Simulation summary

formula  system  functional  remark  log10(k_f/s⁻¹) at 200 °C  log10(k_f/s⁻¹) at 300 °C  log10(k_f/s⁻¹) at 400 °C  log10 k_b (s⁻¹ per site, unit coverages) at 300 °C
reaction Ru(Me-amd)* → Ru* + Me-amd* on Ru(10-15)  Me-amd: N,N'-dimethylacetamidinate  harmonic transition-state theory on rev-vdW-DF2  this method missed its lab check on barriers; no saddle was found on the path  11.0  11.6  12.0  9.9